DFT results

## ScMnGe (P4/nmm)
optB86b-vdW results
electronic DOS in a window of about ±0.2 eV centered on the Fermi energy: 0.699 states/eV per atom
near-E_F spin polarization: -17.77 %
max. atomic spin moment m_s: 2.082 μ_B

## Co2PtSi2, slab cut parallel to the (100) plane, approximately 13 Å thick, indexed in the ordered unit cell, with Ni on the outermost Co sites
PBEsol results
electronic DOS in a window of about ±0.2 eV centered on the Fermi energy: 0.652 states/eV per atom

## (010)-oriented MoNiB2 surface (P2_1/m, No. 11), t_film = 9.1 Å
r2SCAN results
electronic DOS in a window of about ±0.2 eV centered on the Fermi energy: 0.344 states/eV per atom

## MgTi2Mo, (110) film, about 9 Å thick (on the ordered crystal's own axes), with Cd for the outermost Mg
MGGAC results
electronic DOS in a window of about ±0.2 eV centered on the Fermi energy: 1.118 states/eV per atom

## Ti3Ni3Ge2Si (P-62m, No. 189)
LDA results
electronic DOS in a window of about ±0.2 eV centered on the Fermi energy: 0.707 states/eV per atom

## (110)-oriented CoNi3 surface (P4/mmm, No. 123), t_film = 3.5 Å
PBEsol results
electronic DOS in a window of about ±0.2 eV centered on the Fermi energy: 1.565 states/eV per atom
near-E_F spin polarization: -78.33 %
max. atomic spin moment m_s: 1.863 μ_B

## dicobalt germanide (Co2Ge) (Pnma, No. 62), (100) surface, t_film = 4.9 Å
HISS results
electronic DOS in a window of about ±0.2 eV centered on the Fermi energy: 0.154 states/eV per atom
max. atomic spin moment m_s: 1.932 μ_B

## RuRh3 (I4/mmm), (100) surface, 7.5 Å film
PBEsol results
electronic DOS in a window of about ±0.2 eV centered on the Fermi energy: 1.753 states/eV per atom

## Ag4Sn2Se5 (R-3m), (10-11) surface, 7.2 Å film
HSE06 results
electronic DOS in a window of about ±0.2 eV centered on the Fermi energy: 0.417 states/eV per atom

## HfWO4 (Cmmm, No. 65)
OFR2 results
electronic DOS in a window of about ±0.2 eV centered on the Fermi energy: 0.744 states/eV per atom

## (100)-oriented ZrMoGe surface (Pnma, No. 62), t_film = 7.0 Å
r2SCAN results
electronic DOS in a window of about ±0.2 eV centered on the Fermi energy: 0.680 states/eV per atom

## (110)-oriented ZrAuZn2 surface (Fm-3m, No. 225), t_film = 4.5 Å
TM results
remark: doubtful
electronic DOS in a window of about ±0.2 eV centered on the Fermi energy: 0.755 states/eV per atom